Calculated properties

At the DFT (r2SCAN) level, substitutional Ge solute on the Os site at the (0001) deformation fault (I2) in osmium (Os) in P6_3/mmc, No. 194 (remark: this method missed its lab check; the reference site may not be converged) shows a change in fault energy per 1% of sites, estimated for a dilute random solid solution of -38.3 mJ/m². At the hybrid DFT (HSE06) level, Ag_i in 4H-silicon carbide (4H polytype, charge 0, spin 1/2, about Cs symmetry, nucleus: C with 3 Si at 1.77 to 1.85 Å and 1 Ag at 2.00 Å, 3.34 Å from the atom with the most spin) (remark: this charge is never the stable one) shows an A(¹³C) principal value (smallest in magnitude) of 0.94 MHz, an A(¹³C) principal value (second largest in magnitude) of 0.96 MHz, a ¹³C hyperfine tensor eigenvalue with the largest absolute value of 18.6 MHz and a core spin-polarisation contribution to the ¹³C Fermi contact term of -6.89 MHz. According to DFT (r2SCAN), H_i defect in amorphous In-Sn-Zn oxide, cation ratio In:Sn:Zn = 3:1:2 (independent structural model 3 with 145 atoms) (remark: a learned potential made the glass; not checked against measurements; the RPA puts such levels lower in energy) has a (+1/-1) CTL below the CBM (minimum-energy site for each charge, hydridic H only at -1) of -1.40 eV. According to hybrid DFT (HSE06), the (Sn_Hf + Sn_Hf) complex in m-hafnium oxide (ground-state configuration in each charge state) (remark: its two charges lie on unlike sites or axes; not checked against measurements) has a charge-state transition level (2-/0) referenced to the VBM of 4.45 eV, a pressure derivative of the (0/-2) level position above the valence-band maximum of 50 meV/GPa and a pressure coefficient of the depth of the (0/-2) charge transition level below the conduction band edge of -50 meV/GPa. According to r2SCAN+rVV10, a C atom (in C8H25N4Zr; bonded to 3 H and N; one of 8 alike) of reacted Zr(NMe2)4 (turned into C8H25N4Zr (with H from the slab, on O)) on β-Si3N4(0001) with 6.0 OH and 6.0 NH per nm² (coverage 0.67 per nm²) (remark: the surface is metastable, as it has a lower form; other products may be lower) has a distance from C to its nearest bonded H neighbour of 1.09 angstrom, a C-H bond length (max) of 1.10 angstrom, a d_C-N of 1.46 angstrom and a height z (z = 0 at the top heavy atom of the adsorbate-free surface) of 2.8 angstrom. According to binary-encounter-Bethe (BEB) theory on G0W0 levels//ωB97X-D3(BJ), gaseous Re(OH)2 (name: dihydroxorhenium) (remark: not checked against measurements; a ground state's spin is unsure) has a total electron-impact ionization cross section at 8 eV of 0.0825 Å², a total electron-impact ionization cross section at 10 eV of 0.543 Å², a total electron-impact ionization cross section at 12 eV of 1.30 Å², a total electron-impact ionization cross section at 15 eV of 2.70 Å², a total electron-impact ionization cross section at 20 eV of 4.91 Å² and a total electron-impact ionization cross section at 30 eV of 7.76 Å². According to DFT (r2SCAN), a Ga atom (bonded to 4 O at 1.79 to 1.94 Å) in amorphous Ga-Zn oxide (Ga:Zn = 1:1) (defect-free, quenched sample 6) (remark: such values missed their lab check; a learned potential made the glass) has a ⁷¹Ga quadrupolar coupling constant C_Q of 17.4 MHz and an electric field gradient asymmetry parameter of 0.70. According to LAK on r2SCAN geometries, an O atom (bonded to 1 In and 3 Zn; 3.14 Å from the defect) at an O vacancy (charge 0; the missing O was bonded to 1 In and 3 Zn; nearest metals In at 1.8 Å, Zn at 1.9 Å, Zn at 2.1 Å, Zn at 2.7 Å and Zn at 3.7 Å) in a-In–Ga–Zn–O with cation ratio In:Ga:Zn = 5:1:6 (remark: such values missed their lab check; a learned potential made the glass) has a ¹⁷O quadrupolar coupling constant C_Q of 1.78 MHz. According to HSE06 band edges on the r2SCAN+rVV10 line-up, a w-Al0.86B0.14N(0001) capacitor (Ta(111) electrodes, shorted, V = 0) (8 cation planes, ordered alloy with the minority cation along zigzag chains, strained bcc Ta electrodes (film lattice), single ferroelectric domain) (remark: this method missed its lab check; an electrode reconstructed; an interface reacted) has an electron barrier height for polarization directed away from the interface of 2.40 eV, a Schottky barrier for electrons ΦBn (P toward the contact) of 2.04 eV, a Schottky barrier for holes ΦBp (P away from the contact) of 3.45 eV and a hole barrier height for polarization directed toward the interface of 3.82 eV. According to PBEsol ΔSCF on HSE06 geometries, an O atom (bonded to 1 H at 1.01 Å, 1 Zn at 1.99 Å and 2 In at 2.21 to 2.29 Å; bonded to the added H; 4.0 Å into the amorphous In3GaZn2O8 from the interface) at interstitial H (charge +1; 3.2 Å into the amorphous In3GaZn2O8 from the interface) in a stack of a-HfO2/a-In3GaZn2O8 stack (remark: atoms' shifts narrowly missed their lab check; one small model of the interface) has a ΔEB(O 1s) referenced to the average line position inside the a-In3GaZn2O8 layer without the defect of 1.14 eV, an initial-state part of ΔEB(O 1s) w.r.t. the mean EB of interior sites in amorphous In3GaZn2O8 with the defect absent of 0.70 eV and a screening contribution to the O 1s binding-energy shift with respect to the average inside the a-In3GaZn2O8 without the defect of 0.44 eV. According to PBEsol on HSE06 geometries, the (Hf_Al + Si_Al) complex in corundum (alumina) (-1 charge state, S = 1/2, symmetry close to C3) (remark: this charge is never the stable one) has a summed spin population Σρ(Al) of 0.06 electrons, a summed spin population Σρ(Hf) of 0.05 electrons, a summed spin population Σρ(O) of 0.44 electrons and a summed spin population Σρ(Si) of 0.44 electrons. At the transition-state theory on HSE06-D3(BJ)//r2SCAN+rVV10 with a ωB97M-V cluster correction level, the etch step (*Si)(*SiF)2SiF + HCl(g) → (*Si)(*SiF)SiClF + *SiHF (HCl breaking the Si-Si chain bond) on Si(110), with one F on each top Si atom (1.25 nm² cell) (remark: r2SCAN+rVV10 missed its lab check on barriers) shows a log10 of the elementary-step rate per free surface site in s⁻¹ from the gas at p = 1 Torr and T = 25 °C of -30.6, a log10 of the elementary-step rate per free surface site in s⁻¹ from the gas at p = 1 Torr and T = 250 °C of -16.3, a log10 of the elementary-step rate per free surface site in s⁻¹ from the gas at p = 1 Torr and T = 600 °C of -8.5, a log₁₀ of the surface reaction rate constant k (s⁻¹) from the adsorbed state at 25 °C of -24.2 and a log₁₀ of the surface reaction rate constant k (s⁻¹) from the adsorbed state at 250 °C of -8.8. According to binary-encounter-Bethe (BEB) theory on G0W0 levels//ωB97X-D3(BJ), gaseous MoOBr2 (name: dibromooxomolybdenum) (remark: not checked against measurements) has a k_ion (Maxwellian electrons, kBT = 2 eV) of 4.2e-16 m³/s, a k_ion (Maxwellian electrons, kBT = 3 eV) of 3.6e-15 m³/s, a k_ion (Maxwellian electrons, kBT = 5 eV) of 2.3e-14 m³/s and a k_ion (Maxwellian electrons, kBT = 10 eV) of 1.1e-13 m³/s. At the rev-vdW-DF2 level, the reaction (MeCp)* → cyclo[C(CH2)CHCHCHCH]* + H* on Hf/N-terminated HfN(100) (remark: not checked against measurements) shows a ΔEr (each adsorbed species calculated separately) of -0.34 eV. At the LAK on r2SCAN geometries level, an H atom (neighbours Ga at 1.62 Å (which has 4 O), Zn at 1.66 Å (3 O); nearest O at 2.45 and 2.62 Å) at an O vacancy holding one H (charge -1; as H on metal; the missing O was bonded to 1 In, 1 Ga and 2 Zn; nearest metals Ga at 1.8 Å, Zn at 1.8 Å, In at 2.4 Å, Zn at 2.4 Å and Ga at 2.6 Å) in amorphous In-Ga-Zn oxide (In:Ga:Zn = 3:2:1) (remark: such values missed their lab check, which had only other elements; a learned potential made the glass; it may ionize in a larger cell; metals trap two of the electrons, and in HSE06 such forms are almost never as stable as charge +1) shows a ²H quadrupolar coupling constant (C_Q) of 0.093 MHz and an electric field gradient asymmetry parameter of 0.25. According to PBEsol with a finer k-mesh on r2SCAN+rVV10 geometries, a metal-ferroelectric-metal stack of (111)-oriented Pca2_1 Hf0.5Zr0.5O2 and Rh(111) electrodes at zero bias (6 cation planes thick, ordered alloy, fcc Rh strained to fit the film, abrupt single-domain model, polarization counted from cubic fluorite, with 1/2 H added for each outermost cation at its top interface, polarized toward the top interface) (remark: the same calculation in HSE06 missed its lab check) has an electron barrier height for polarization directed away from the interface of 1.80 eV, a Schottky barrier for electrons ΦBn (P toward the contact) of 1.87 eV, a Schottky barrier for holes ΦBp (P away from the contact) of 2.22 eV and a hole barrier height for polarization directed toward the interface of 2.15 eV. According to DFT (r2SCAN), the (In_Ge + S_Ge) complex in germanium (Ge) (ground-state configuration in each charge state) has an Ω_rel for q = -1 with EF at the valence-band maximum of 13.4 Å^3, an Ω_rel for q = -1 with EF at the conduction-band minimum of 6.0 Å^3, a minimum dE_f/dε over defect orientations for biaxial tensile strain in the (001) plane, q = -1, EF at the VBM of -98 meV/%, an upper bound over defect orientations of the formation energy change per unit tensile biaxial strain in the (001) plane, charge -1, Fermi level at VBM of -39 meV/%, a strain derivative of the defect formation energy for uniaxial stress along [110] (tensile strain positive), charge state -1, EF at the VBM, minimum over defect orientations of -98 meV/% and a max. dE_f/dε over orientations (uniaxial stress ∥ [110], tensile ε > 0, q = -1, EF = E_VBM) of 2 meV/%. At the HSE06 on r2SCAN+rVV10 geometries level, perovskite (KTaO3)_8 containing 6 substitutional Nb at Ta positions (one SQS supercell relaxed to zero stress, Cm symmetry) (remark: not checked against measurements; one mode may be slightly unstable) shows a calculated energy band gap of 3.5 eV. According to ωB97X-D3(BJ), the gas-phase proton-transfer reaction Sn(CH3)2F2 + HF → Sn(CH3)F3 + CH4 has a d(Sn–F) of the new bond in the first product of 1.90 angstrom, a first-product Mayer bond order for the newly created Sn–F bond of 0.85, a q_Hirshfeld(Sn) in product 1 of 0.82 e, a newly formed H–C bond distance in product 2 of 1.10 angstrom and a BO_Mayer(H–C) of the new bond in product 2 of 1.00. At the CCSD(T)//ωB97X-D3(BJ) level, the gas-phase protolysis Nb(CH3)3Cl2 + HI → Nb(CH3)3ClI + HCl (remark: the same calculation in ωB97M-V missed its lab check on activation energies; its basis overbinds saddles with such heavy atoms, so the barrier is probably too low) shows a Δ‡H at 298 K (singlet PES, referenced to separated reactants) of 47.1 kJ/mol. At the optB88-vdW//rev-vdW-DF2 level, the N2H4* → NH2NH* + H* step on an Ru(0001) slab with 1.3 chd per nm² already adsorbed (1.59 nm² cell, chd: 1,3-cyclohexadiene) (remark: not checked against measurements; the search may have missed a lower arrangement of the layer) shows a ΔEr (each adsorbed species calculated separately) of -0.77 eV. At the LAK on r2SCAN geometries level, cubic SrTiO3 (Pm-3m) with H on 1.23% of the O sites (6.2×10²⁰ cm⁻³) (periodic array of neutral dopants, at the undoped r2SCAN lattice, no spin-orbit coupling) (remark: not checked against measurements) shows a Fermi energy EF above the conduction-band minimum (CBM) of 0.104 eV. At the r2SCAN+rVV10//rev-vdW-DF2 level, SiF3/Si-terminated TaSi2(10-12) with an Cl precoverage of 3.9 nm⁻² (slab area 1.53 × 10⁻¹⁴ cm² per cell) (remark: the same calculation in rev-vdW-DF2 missed its lab check on clean surfaces) shows a formation energy (gas-phase references: HF, SiH4, H2) of -4.72 eV and a change in adsorption energy relative to the clean surface (positive = weaker binding) of 0.00 eV. At the r2SCAN on r2SCAN+rVV10 geometries level, the reaction Si-O + CH3OH → Si-OCH3 + H-O of one molecule with one Si-O bond in amorphous organosilica (SiCOH) with a quarter of its siloxane linkages replaced by Si-CH2-Si (represented by Si32C16O48H32) (one typical bond, r = 1.62 Å, θ(Si–O–Si) = 133°, nearest neighbors of attacked Si: 3 O and 1 C, of leaving O: 2 Si) (remark: barely checked against measurements; the glass is a bond-switching model; probably about 0.2 eV too low, to judge by coupled cluster on molecules; the highest of 2 saddles) shows a barrier height ΔE‡ relative to the infinitely separated molecule and glass of 2.26 eV and an Ea (from the molecule's lowest state next to the bond) of 2.62 eV.